First-principles data

Formula & Symmetry & System & Method & Remark & Result \\
\hline
AuCo4In3 & P-6m2 & at 5 GPa & DFT-PBEsol & - & relative volume change -4.498 % \\
Zn4Te3S & Cm & - & Stillinger-Weber (force field) & without LO-TO splitting & highest optical phonon frequency at Γ 406 cm-1 \\
SrAl2HfO6 & R32 & at 12 GPa & DFT-PBEsol & - & unit cell dimension a 5.173 Å; lattice parameter c 12.43 Å; density 7.198 g cm⁻³; average distance from each atom to its closest neighbor 1.921 Å; mean bond length between the Hf site and its 3 nearest neighbours 2.042 Å \\
YScInN$_3$ & P3m1 & (10$\bar{1}$0) in-plane biaxial strain of -1.6% & optB88-vdW & - & computed electronic band gap 1.15 eV \\
IrCu$_3$ & Fm$\bar{3}$m & - & DFT-PBE & without LO-TO splitting & highest optical phonon frequency at Γ 212 cm-1 \\
YIn2N3 & C2/c & -1.5% biaxial strain in the (001) plane & PBE0@PBE & - & computed electronic band gap 2.55 eV \\
TiSn$_2$S$_6$ & P$\bar{3}$m1 & (0001) biaxial strain, ε$_∥$ = +2.4%, ε$_⊥$ = 0 & PBE+D3(BJ) & doubtful & directionally averaged hole effective mass (harmonic mean) 0.957 mₑ \\
SiGe$_3$N$_4$O$_2$ & P1 & +0.8% strain applied along the [010] axis & PBE0@PBE & - & computed electronic band gap 5.28 eV \\